DFT results

PBEsol+DMFT run on MnNi2 (space group P2_1/m, monoclinic), uniaxial [100] strain of +3%, laterally clamped finished: largest long-lived d-shell local moment in the paramagnetic state = 3.219 Bohr magnetons, max. instantaneous d moment = 3.457 Bohr magnetons
DFT (PBEsol) run on MnFe3PtNi3 (space group Imm2, orthorhombic) finished: atomic volume = 11.5 Å^3/atom